Simulation summary

## Ru(CH3CH(CH2)CH3)F4 adsorbed on Al-terminated RuAl(100)
rev-vdW-DF2 results
Bader charge on the adsorbate (net): -2.87 e
work function change upon adsorption at one adsorbate per 1.07 nm²: 1.26 eV
upper end of the adsorbate's harmonic vibrational spectrum: 3021 1/cm

## Co(CO)3 adsorbed on Si-terminated CoSi2(111) precovered with 2.7 O per nm², 1.12 nm² surface supercell
rev-vdW-DF2 results
remark: the surface itself rearranges
Bader charge on the adsorbate (net): -0.23 e
work function shift upon adsorption: -0.03 eV
upper end of the adsorbate's harmonic vibrational spectrum: 2043 1/cm

## adsorbed cyclo[CCCHCHCHCH] on the Si-terminated tetragonal WSi2(112) surface
rev-vdW-DF2 results
Bader charge on the adsorbate (net): -1.30 e
work function change upon adsorption at one adsorbate per 1.24 nm²: -0.40 eV
upper end of the adsorbate's harmonic vibrational spectrum: 3093 1/cm

## Ir(acac)(CO)2 adsorbed on Ir(111) precovered with 3.7 NH per nm², 1.61 nm² cell, acac: acetylacetonate
rev-vdW-DF2 results
remark: the layer rearranges into a higher form than its reference, and a lower one may exist; the search may have missed a lower arrangement of the layer
Bader charge on the adsorbate (net): -0.35 e
work function shift upon adsorption: -0.05 eV
upper end of the adsorbate's harmonic vibrational spectrum: 3100 1/cm

## Rh(C2H4)2Cp adsorbed on Rh(211) precovered with 15.7 H per nm², 1.78 nm² surface supercell
rev-vdW-DF2 results
Bader charge on the adsorbate (net): 0.42 e
work function shift upon adsorption: -1.27 eV
upper end of the adsorbate's harmonic vibrational spectrum: 3151 1/cm

## NH2NH/W(110) adsorption system
rev-vdW-DF2 results
Bader charge on the adsorbate (net): -0.51 e
work function change upon adsorption at one adsorbate per 1.14 nm²: -0.83 eV
upper end of the adsorbate's harmonic vibrational spectrum: 3338 1/cm

## SOCl2 on the (101) face of low-cristobalite SiO2 bearing 4.9 single silanol groups per nm², adsorbed without dissociation, 0.61/nm²
r²SCAN+rVV10 results
Bader charge on the adsorbate (net, positive for electron loss): 0.01 e
adsorption-induced vacuum level shift: -0.26 eV

## HfCp(NMe2)3 adsorbed on bare Si(100), with buckled dimers (p(2×2)), adsorbed without dissociation, 0.85/nm²
r²SCAN+rVV10 results
remark: partly dissociated, with a bond stretched by over 18%; some Bader basins are ill defined
Bader charge on the adsorbate (net, positive for electron loss): -0.37 e

## SiH2N(CH3)2 adsorbate on IrSi(011) with Si termination, indexed with axes b < a < c
rev-vdW-DF2 results
remark: some starts fell apart, so it may be short-lived
Bader charge on the adsorbate (net): 0.35 e
work function change upon adsorption at one adsorbate per 1.57 nm²: -0.77 eV
upper end of the adsorbate's harmonic vibrational spectrum: 3013 1/cm

## SiH2N(C(CH3)(NCH3))(CH3) adsorbed on Ru(10-11)
rev-vdW-DF2 results
remark: some starts fell apart, so it may be short-lived
Bader charge on the adsorbate (net): -0.25 e
work function change upon adsorption at one adsorbate per 0.93 nm²: -1.06 eV
upper end of the adsorbate's harmonic vibrational spectrum: 3014 1/cm

## SiH2Cl2 adsorbed on bare rutile TiO2(110), coverage 0.87 per nm², intact
r²SCAN+rVV10 results
remark: at best metastable, as a reacted form is lower in r2SCAN+rVV10
Bader charge on the adsorbate (net, positive for electron loss): 0.06 e
adsorption-induced vacuum level shift: -0.74 eV

## adsorbed ZrCl4 on 4H-SiC(0001):OH with every surface Si site bearing one OH, adsorbed without dissociation, 1.02/nm²
r²SCAN+rVV10 results
remark: an idealized termination
Bader charge on the adsorbate (net, positive for electron loss): 0.02 e
adsorption-induced vacuum level shift: 0.10 eV

## CH3CHCH adsorbate on the N/Ti-terminated TiN(100) facet
rev-vdW-DF2 results
Bader charge on the adsorbate (net): -0.57 e
work function change upon adsorption at one adsorbate per 1.07 nm²: 0.34 eV
upper end of the adsorbate's harmonic vibrational spectrum: 2991 1/cm

## COOH(ads) on Si-terminated MoSi2(112), tetragonal phase
rev-vdW-DF2 results
Bader charge on the adsorbate (net): -0.84 e
work function change upon adsorption at one adsorbate per 1.24 nm²: 0.14 eV
upper end of the adsorbate's harmonic vibrational spectrum: 3035 1/cm

## Al(CH3)Br adsorbed on Al-terminated γ-TiAl(110)
rev-vdW-DF2 results
Bader charge on the adsorbate (net): -0.59 e
work function change upon adsorption at one adsorbate per 1.37 nm²: 0.20 eV
upper end of the adsorbate's harmonic vibrational spectrum: 3004 1/cm

## pyridine adsorbed on bare monoclinic ZrO2(-111), adsorbed without dissociation, 0.75/nm²
r²SCAN+rVV10 results
Bader charge on the adsorbate (net, positive for electron loss): 0.06 e
adsorption-induced vacuum level shift: -1.04 eV

## MgCp2 adsorbed on bare Ge(100), with buckled dimers (p(2×2)), adsorbed without dissociation, 0.78/nm²
r²SCAN+rVV10 results
remark: partly dissociated, with a bond stretched by over 18%
Bader charge on the adsorbate (net, positive for electron loss): 0.29 e
adsorption-induced vacuum level shift: -0.50 eV

## SF6 on Si0.5Ge0.5(100)-(2×1):H, one H on every dimer atom, adsorbed without dissociation, 0.82/nm²
r²SCAN+rVV10 results
remark: one random arrangement of the alloy; at best metastable, as a reacted form is lower in r2SCAN+rVV10
Bader charge on the adsorbate (net, positive for electron loss): -0.04 e
adsorption-induced vacuum level shift: -0.04 eV

## CHCHCHCHCH/Co(0001) adsorption system
rev-vdW-DF2 results
Bader charge on the adsorbate (net): -1.10 e
work function change upon adsorption at one adsorbate per 0.85 nm²: -0.78 eV
upper end of the adsorbate's harmonic vibrational spectrum: 3010 1/cm

## tBuOH adsorbed on hydroxylated α-Al2O3(0001), with 15.3 bridging OH per nm², adsorbed without dissociation, 0.73/nm²
r²SCAN+rVV10 results
Bader charge on the adsorbate (net, positive for electron loss): -0.02 e
adsorption-induced vacuum level shift: 0.00 eV

## atomic Cl adsorbed on Al-terminated θ-CuAl2(001) precovered with 2.7 Al per nm², 1.46 nm² surface supercell
rev-vdW-DF2 results
Bader charge on the adsorbate (net): -0.82 e
work function shift upon adsorption: 0.37 eV
upper end of the adsorbate's harmonic vibrational spectrum: 310 1/cm

## MoF6/monoclinic HfO2(-111) adsorption system, bare surface, adsorbed without dissociation, 0.76/nm²
r²SCAN+rVV10 results
remark: at best metastable, as a reacted form is lower in r2SCAN+rVV10
Bader charge on the adsorbate (net, positive for electron loss): -0.50 e
adsorption-induced vacuum level shift: 0.42 eV

## TiCl4 adsorbate on the W-terminated face of bare WC(0001), adsorbed without dissociation, 1.14/nm²
r²SCAN+rVV10 results
remark: at best metastable, as a reacted form is lower in r2SCAN+rVV10
Bader charge on the adsorbate (net, positive for electron loss): -1.21 e
Δφ upon adsorption: -0.30 eV

## CCC adsorbate on the Al/Rh-terminated RhAl(110) facet
rev-vdW-DF2 results
Bader charge on the adsorbate (net): -1.74 e
work function change upon adsorption at one adsorbate per 1.01 nm²: 0.16 eV
upper end of the adsorbate's harmonic vibrational spectrum: 1499 1/cm